Calculations on gaseous NbCl3 (name: niobium trichloride) with binary-encounter-Bethe (BEB) theory on Hartree-Fock orbitals with an ωB97M-V threshold (remark: not checked against measurements; Hartree-Fock's electronic state may differ from DFT's) yield a total electron-impact ionization cross section at 10 eV of 0.140 Å², a total electron-impact ionization cross section at 12 eV of 0.357 Å², a total electron-impact ionization cross section at 15 eV of 1.59 Å², a total electron-impact ionization cross section at 20 eV of 5.02 Å², a total electron-impact ionization cross section at 30 eV of 9.26 Å² and a total electron-impact ionization cross section at 50 eV of 12.6 Å². With binary-encounter-Bethe (BEB) theory on Hartree-Fock orbitals with an ωB97M-V threshold, we obtain for gaseous RhI4 (name: rhodium tetraiodide) (remark: not checked against measurements; its ionization threshold is unsure; Hartree-Fock's electronic state may differ from DFT's) a total electron-impact ionization cross section at 10 eV of 0.178 Å², a total electron-impact ionization cross section at 12 eV of 2.18 Å², a total electron-impact ionization cross section at 15 eV of 6.53 Å², a total electron-impact ionization cross section at 20 eV of 12.5 Å², a total electron-impact ionization cross section at 30 eV of 19.3 Å² and a total electron-impact ionization cross section at 50 eV of 23.5 Å². Calculations on gaseous APTES (name: (3-aminopropyl)triethoxysilane) with binary-encounter-Bethe (BEB) theory on Hartree-Fock orbitals with an ωB97M-V threshold (remark: not checked against measurements) yield a total electron-impact ionization cross section at 10 eV of 0.164 Å², a total electron-impact ionization cross section at 12 eV of 0.513 Å², a total electron-impact ionization cross section at 15 eV of 2.57 Å², a total electron-impact ionization cross section at 20 eV of 8.96 Å², a total electron-impact ionization cross section at 30 eV of 19.7 Å² and a total electron-impact ionization cross section at 50 eV of 29.4 Å². Calculations on gaseous SH(OEt) (name: ethoxohydridosulfur) with binary-encounter-Bethe (BEB) theory on Hartree-Fock orbitals with an ωB97M-V threshold (remark: not checked against measurements) yield a total electron-impact ionization cross section at 10 eV of 0.0979 Å², a total electron-impact ionization cross section at 12 eV of 0.455 Å², a total electron-impact ionization cross section at 15 eV of 1.31 Å², a total electron-impact ionization cross section at 20 eV of 3.43 Å², a total electron-impact ionization cross section at 30 eV of 6.77 Å² and a total electron-impact ionization cross section at 50 eV of 9.69 Å².